Calculated properties

| compound | space group | method | result |
|---|---|---|---|
| Mn₃Ir (10-13) | P6₃/mmc | DFT (r2SCAN) | work function Φ 4.2 eV |
| Hf₆CN₂ (0001) | P-31m | DFT (r2SCAN) | work function Φ 4.7 eV |
| Zr₆Co₂N | P2₁/c | DFT (r2SCAN) | formation energy from the elements -0.6 eV/atom |
| KBa₂Al₂F₁₁ | I4/mmm | DFT (r2SCAN) | mean atomic volume 16 Å3/atom |
| PdSiSe₃ | C2/m | DFT (r2SCAN) | rigidity modulus 8 GPa; Young's modulus E 20 GPa |
| La₂₇Ir₁₇Au (1 0 1) | P1 | DFT (r2SCAN) | E_surf 0.8 J/m² |
| Ca₇Ru₁₆SiO₄₈ | Cm | DFT (r2SCAN) | rigidity modulus 47 GPa; Young's modulus E 122 GPa |
| Y₃Pd₂Au₃ | P4/mmm | DFT (r2SCAN) | formation energy from the elements -0.9 eV/atom |